DFT results

Ag₂GaBO₄ (No. 82), (001) biaxial strain, ε∥ = +1.5%, ε⊥ = 0 | MACE-MPA-0+D3(BJ) (machine-learned potential) | lowest optical phonon at the zone centre (negative if imaginary): 61.08 cm⁻¹
M'-type YTaO₄, biaxially strained by -0.5% in the (010) plane | CHGNet 0.3.0 (machine-learned potential) | energy relative to the unstrained cell: 0.440 meV/atom | mean in-plane stress, positive in tension: -1.250 GPa